Computed values

Task: estimate the r2SCAN+rVV10 result for the reaction Ga(CH3)2* + H* → GaCH3* + CH4(g) (elimination from an adsorbed fragment; the group's CH3 leaves with the other site's H, and its Ga atom bonds to that site) at the two atoms of one dimer (Si-Ga(CH3)2 and Si-H) on otherwise H-terminated Si(001)-(2×1) (cell area 2.36 nm²) (remark: its k-points omit Γ, so the gap may be too wide).
Answer: calculated pre-reaction bandgap of the thin slab with surface states included 1.97 eV, calculated HOMO–LUMO gap of the thin slab at the TS (including surface states) 1.82 eV and calculated band gap of the thin slab after the reaction step (surface states included, any gas-phase product removed) 1.64 eV

Task: estimate the G0W0@ωB97X-D3(BJ)//ωB97X-D3(BJ) result for gaseous SnCl4(PMe3) (name: tetrachloro(trimethylphosphine)tin) (remark: not checked against measurements).
Answer: binding energy of occupied level 8 counted down from the HOMO, degenerate levels counted once 14.9 eV, binding energy of occupied level 9 counted down from the HOMO, degenerate levels counted once 15.4 eV, binding energy of occupied level 10 counted down from the HOMO, degenerate levels counted once 16.1 eV, binding energy of occupied level 11 counted down from the HOMO, degenerate levels counted once 16.1 eV, binding energy of occupied level 12 counted down from the HOMO, degenerate levels counted once 16.8 eV and binding energy of occupied level 13 counted down from the HOMO, degenerate levels counted once 19.2 eV

Task: estimate the DFT-r2SCAN result for HfO₂ (polar orthorhombic Pca2₁) doped with Nd on 6.25% of the cation sublattice and charge-balanced by vacancies on 1.56% of O sites (on a (111) polar-phase template at 0% epitaxial strain, in its own energetically favored orientation, one Hf₃₀Nd₂O₆₃ quasirandom configuration) (remark: not checked against measurements).
Answer: smallest of the three pseudocubic lattice parameters 5.057 Å, intermediate-length cell edge in the pseudocubic setting 5.104 Å and max(apc, bpc, cpc) 5.270 Å

Q: What does r2SCAN+rVV10 give for the P21/c monoclinic phase of Hf₀.₅Zr₀.₅O₂ with N dopants at 3.12% of anion sites and charge-neutralizing O vacancies at 1.56% of sites (on a (111) polar-phase template at 0% epitaxial strain, in its own energetically favored orientation, one Hf₁₆Zr₁₆O₆₁N₂ quasirandom configuration) (remark: not checked against measurements; the monoclinic phase is strongly distorted)?
A: The tr(ε^S)/3 (static, relative) is 25.2, the static permittivity normal to the film at fixed strain, with its long axis at about 55° to the film's normal, its twofold axis at about 55° to the film's normal and the normal within its acute angle is 21.3, the average high-frequency dielectric constant ε∞ is 4.80, the minimum principal value of the static relative permittivity tensor at fixed strain is 16.8, the ε2^S (static, ε1^S ≤ ε2^S ≤ ε3^S, principal values) is 23.6 and the highest principal static k value at fixed strain is 35.2.

Q: What does RPBE//r2SCAN+rVV10 give for the reaction OH* + EtOH → OEt* + H2O (surface group's replacement) on hydroxylated α-cristobalite SiO₂(101) (single silanols, 4.9 OH/nm²) (cell area 1.63 nm²) (remark: not checked against measurements)?
A: The barrier height ΔE‡ referenced to the adsorbed reactant state is 1.84 eV, the relative energy of the TS (separated reactants = 0) is 1.47 eV and the reverse barrier height measured from the adsorbed product state is 1.70 eV.

Q: What does a mean-field microkinetic model on rev-vdW-DF2 (worse than guessing on published processes) give for thermal (non-plasma) ALD of Co onto Co(0001) with sequential Co(tmeda)Cl₂ and CH₃OH exposures, Co(tmeda)Cl₂ first (doses: 10 Pa for 2 s then 100 Pa for 10 s, with 5 s purges, tmeda: tetramethylethylenediamine) (remark: this model missed its lab check; may miss an oxide, with no Hubbard U; the model has no sink for the precursor's carbon, so any that stays limits growth; no growth of Co; that may be false, as this functional puts deposition too far uphill)?
A: The net areal density of Co atoms added per cycle at 300 °C is 0.00 atoms/nm² and the net areal density of Co atoms added per cycle at 400 °C is 0.00 atoms/nm².

Task: estimate the RPBE result for S diffusion in bulk fcc Ir (remark: the same calculation in r2SCAN missed its lab check).
Answer: excess energy of S on a substitutional site over the most favorable S configuration there 0.00 eV and energy difference between the substitutional S–vacancy pair on Ir sites and the most stable state of S there 0.80 eV

Q: What does RPBE//rev-vdW-DF2 give for the reaction Rh(hfac)(CO)2* → Rh(CO)2* + hfac* on Rh(211) precovered with 5.6 CO per nm² (1.78 nm² cell, hfac: hexafluoroacetylacetonate) (remark: the barrier may be too high, as the path starts above the reactants' lowest state; DFT didn't follow the whole path; it binds differently on the clean surface; the clean surface's value is doubtful)?
A: The ΔEa,app (covered − clean), with gas-phase reference states is 3.40 eV.